DFT results

We ran DFT (r2SCAN) on interstitial Ru in α-Al2O3 (R-3c) (net spin 1 μB at charge -1 and 0 μB at charge -2) (remark: one charge is never the lowest (negative U); such values missed their lab check) and found that its E_rel (q = -1, from the q = -2 geometry) is 1.59 eV, its S (q = -1, from the q = -2 geometry) is 46, its effective mode energy in charge state -1, one-dimensional -1/-2 configuration coordinate is 29 meV, its E_rel (q = -2, from the q = -1 geometry) is 1.69 eV, its S (q = -2, from the q = -1 geometry) is 39 and its effective mode energy in charge state -2, one-dimensional -1/-2 configuration coordinate is 37 meV.
When Ti in an interstitial position (Ti_i) in monoclinic hafnium dioxide (spin magnetic moments of 0 and 1 μB in charge states 0 and -1, respectively) is calculated with hybrid DFT (HSE06) (remark: the spin is unsure; a lower electronic state was found; from an extrapolated curve; such values missed their lab check), the E_rel (q = -1, from the q = 0 geometry) is 1.10 eV and the S (q = -1, from the q = 0 geometry) is 41.
When Ir in an interstitial position (Ir_i) in 4H-silicon carbide (total spin moment of 1 μB in the +2 charge state and 0 μB in the +1 charge state, with a metastable structure in the +2 charge state) is calculated with HISS (remark: one charge is never the lowest (negative U); such values missed their lab check), the E_rel (q = +2, from the q = +1 geometry) is 0.46 eV, the S (q = +2, from the q = +1 geometry) is 12, the effective mode energy in charge state +2, one-dimensional +2/+1 configuration coordinate is 32 meV, the E_rel (q = +1, from the q = +2 geometry) is 0.52 eV, the S (q = +1, from the q = +2 geometry) is 12 and the effective mode energy in charge state +1, one-dimensional +2/+1 configuration coordinate is 38 meV.
When a substitutional Ga impurity at the Si site (Ga_Si) in alpha-quartz silicon dioxide (P3221) (total spin moment of 2 μB in the +1 charge state and 1 μB in the 0 charge state, with a metastable structure in the 0 charge state) is calculated with hybrid DFT (HSE06) (remark: from an extrapolated curve; such values missed their lab check), the E_rel (q = +1, from the q = 0 geometry) is 0.94 eV and the S (q = +1, from the q = 0 geometry) is 22.